Compound  Symmetry  experiment  Functional  Result
BeHg2SSe2  Cmc21  -  PBEsol  ρ$_{calc}$ 7.262 g/cm³; mean nearest-neighbor separation 2.299 angstrom; lattice constant a 12.14 angstrom; lattice constant b 6.963 angstrom; lattice constant c 6.492 angstrom; Be-site bond length averaged over the 4 nearest neighbours 2.180 angstrom
CSbSc$_{6}$  No. 148  -  r2SCAN  ρ$_{calc}$ 3.925 g/cm³; mean nearest-neighbor separation 2.347 angstrom; lattice constant a 8.730 angstrom; lattice constant c 7.759 angstrom; average distance from the Sc site to its first coordination shell 2.226 angstrom
Ni5CdP  P4/mmm  -  r2SCAN  ρ$_{calc}$ 8.568 g/cm³; mean nearest-neighbor separation 2.318 angstrom; lattice constant a 3.633 angstrom; lattice constant c 6.417 angstrom; Cd-site bond length averaged over the 12 nearest neighbours 2.626 angstrom
Al6TeSe2S3  P3m1  -  HSE06+D3  ρ$_{calc}$ 3.052 g/cm³; mean nearest-neighbor separation 2.412 angstrom; lattice constant a 3.698 angstrom; lattice constant c 24.97 angstrom; Al-site bond length averaged over the 4 nearest neighbours 2.452 angstrom
NbO$_{6}$ScSr$_{2}$  No. 124  -  HSE06  ρ$_{calc}$ 5.185 g/cm³; mean nearest-neighbor separation 2.108 angstrom; lattice constant a 5.671 angstrom; lattice constant c 8.147 angstrom
Cd$_{6}$STe$_{5}$  No. 12  -  PBEsol  ρ$_{calc}$ 7.280 g/cm³; mean nearest-neighbor separation 2.875 angstrom; lattice constant a 21.69 angstrom; lattice constant b 4.124 angstrom; lattice constant c 7.258 angstrom; interaxial angle β in the conventional cell 109.1 degrees
BaPdRuGe2  I-4m2  -  PBEsol  ρ$_{calc}$ 7.845 g/cm³; mean nearest-neighbor separation 2.642 angstrom; lattice constant a 4.178 angstrom; Ba-site bond length averaged over the 16 nearest neighbours 3.517 angstrom
MoPt$_{4}$Rh$_{3}$  No. 139  -  r2SCAN  ρ$_{calc}$ 16.71 g/cm³; mean nearest-neighbor separation 2.726 angstrom; lattice constant a 3.885 angstrom; lattice constant c 15.60 angstrom; Rh-site bond length averaged over the 12 nearest neighbours 2.758 angstrom
AsBa$_{2}$GeSb  No. 11  -  r2SCAN  ρ$_{calc}$ 5.244 g/cm³; mean nearest-neighbor separation 2.862 angstrom; lattice constant a 7.870 angstrom; lattice constant b 4.679 angstrom; lattice constant c 9.358 angstrom; interaxial angle β in the conventional cell 91.75 degrees
Mg$_{4}$O$_{9}$Ta$_{2}$  No. 158  -  PBEsol  ρ$_{calc}$ 6.194 g/cm³; mean nearest-neighbor separation 1.979 angstrom; lattice constant a 5.173 angstrom; lattice constant c 13.95 angstrom
ordered GaAs$_{0.75}$Sb$_{0.25}$  No. 160  -  r2SCAN  ρ$_{calc}$ 5.353 g/cm³; mean nearest-neighbor separation 2.474 angstrom; lattice constant a 4.092 angstrom; lattice constant c 40.14 angstrom; Ga-site bond length averaged over the 4 nearest neighbours 2.508 angstrom
Al$_{2}$CrS$_{4}$  No. 2  Al2CrS4 (spinel, Fd-3m): density = 3.18 g/cm³ (X-ray density)  PBEsol  ρ$_{calc}$ 3.278 g/cm³; mean nearest-neighbor separation 2.371 angstrom; lattice constant a 3.490 angstrom; lattice constant b 5.947 angstrom; lattice constant c 6.577 angstrom; Al-site bond length averaged over the 9 nearest neighbours 2.682 angstrom